{"formula": "C₂₀H₁₀F₈N₂", "sg": "#4", "xc": "r2SCAN+rVV10", "average partial charge on carbon by Bader partitioning [e]": 0.29, "average partial charge on hydrogen by Bader partitioning [e]": 0.20, "average partial charge on nitrogen by Bader partitioning [e]": -1.21, "average partial charge on fluorine by Bader partitioning [e]": -0.67}